First-principles data

r2SCAN+rVV10 run on Al3 As2 Cu1 Se2 (P-4m2, #115) finished: magnetization M = 0.0 μB per atom
AMSET without the carriers' screening of phonons (r2SCAN's bands fitted to HSE06's, with spin-orbit coupling) run on ordered Mg0.5Zn0.5Te (P-4m2, #115) finished: relative contribution of polar optical phonons to electron scattering in the pure crystal at 600 K = 97 %, n-type power factor anisotropy at 600 K (AMSET, best-axis peak over worst-axis value at the same doping) = 1.2, AMSET power factor at 600 K and optimal electron doping along the most favourable axis = 5.3 μW/(cm K²), n-type electrical conductivity from AMSET at a carrier density of 10¹⁹ cm⁻³ and T = 600 K = 139 S/cm, AMSET-calculated mobility at 600 K for an electron concentration of 10¹⁹ cm⁻³ = 86 cm²/Vs
phonons alone in r2SCAN, at 300 K run on In1 Rh3 Y2 (R-3m, #166), spin-orbit: if heavy finished: phonon-limited electrical resistivity at 300 K = 39.75 μΩ·cm, conduction-electron mean free path at 300 K calculated with r2SCAN plus any correction for spin-orbit interaction = 4.2 nm
r2SCAN, for the best-conducting or the mean polarisation run on N4 Nb3 Zr1 (Pm-3m, #221) (remark: above a zero of ε1 at 3.66 eV that is too damped to count) finished: lowest plasmon energy (best-conducting or mean polarization) = 16.02 eV